gas-phase dissociation GeMe2(tBu) → GeMe2 + tBu | r2SCAN-D4//ωB97X-D3(BJ) (remark: not checked against measurements; a structure keeps a stray imaginary mode) | 0 K bond dissociation energy: 1.63 eV
gas-phase dissociation Al(iBu) → Al + iBu | B2GP-PLYP-D3(BJ)//ωB97X-D3(BJ) (remark: not checked against measurements) | 0 K bond dissociation energy: 2.76 eV
the gas-phase dissociation In(O)Me → InO + CH3 | r2SCAN-D4//ωB97X-D3(BJ) (remark: not checked against measurements) | 0 K bond dissociation energy: 2.15 eV
loss of SH from Si(SH)4 to give Si(SH)3 in the gas phase | CCSD(T)//ωB97X-D3(BJ) (remark: not checked against measurements) | 0 K bond dissociation energy: 3.70 eV
splitting of ZnS(g) into atomic zinc and atomic sulfur | B2GP-PLYP-D3(BJ)//ωB97X-D3(BJ) (remark: not checked against measurements) | 0 K bond dissociation energy: 1.35 eV
vapor-phase elimination of atomic Cl from TeHCl to give TeH | CCSD(T)//ωB97X-D3(BJ) (remark: not checked against measurements) | 0 K bond dissociation energy: 2.44 eV
the gas-phase dissociation ReOCl → ReCl + O | CCSD(T)//ωB97X-D3(BJ) (remark: not checked against measurements; some of this molecule's thresholds have a large triples correction; a ground state's spin is unsure) | 0 K bond dissociation energy: 6.62 eV
the gas-phase dissociation In(OH) → In + OH | r2SCAN-D4//ωB97X-D3(BJ) (remark: not checked against measurements) | 0 K bond dissociation energy: 3.96 eV
the gas-phase dissociation GaF(NH2) → GaF + NH2 | ωB97M-V//ωB97X-D3(BJ) (remark: not checked against measurements) | 0 K bond dissociation energy: 1.12 eV
gas-phase dissociation InMe2(CH2Ph) → InMe(CH2Ph) + CH3 | r2SCAN-D4//ωB97X-D3(BJ) (remark: not checked against measurements) | 0 K bond dissociation energy: 2.33 eV
loss of OH from SnF(OH) to give SnF in the gas phase | B2GP-PLYP-D3(BJ)//ωB97X-D3(BJ) (remark: not checked against measurements) | 0 K bond dissociation energy: 4.12 eV
vapor-phase elimination of atomic H from TaHF3 to give TaF3 | CCSD(T)//ωB97X-D3(BJ) (remark: not checked against measurements) | 0 K bond dissociation energy: 2.51 eV